Compound & Symmetry & Functional & Calculated electronic band gap [eV] \\
\hline
Hg$_{5}$Sn$_{2}$F$_{12}$ & P-1, #2 & r2SCAN+rVV10 & 1.99 \\